Calculated properties

Formula; Case; Functional; Remark; Indium-115 quadrupolar coupling C_Q [MHz]
low-density a-InGaZnO₄ model with ρ = 4.75 g·cm⁻³; In atom (bonded to 5 O at 2.08 to 2.44 Å), defect-free, melt-quenched sample 5; LAK on r²SCAN geometries; "such values missed their lab check, which had only other elements; a learned potential made the glass"; -330
amorphous In-Ga-Zn-O (In:Ga:Zn = 3:1:2); "In atom (bonded to 6 O; 3.67 Å from the defect) at interstitial H (charge -1; as H on metal; nearest metals In at 1.8 Å, Ga at 2.2 Å, Zn at 2.3 Å, In at 3.1 Å and In at 3.3 Å)"; LAK on r²SCAN geometries; "such values missed their lab check, which had only other elements; a learned potential made the glass; usually not the lowest form at this charge; the sign means little, as η is near 1"; 192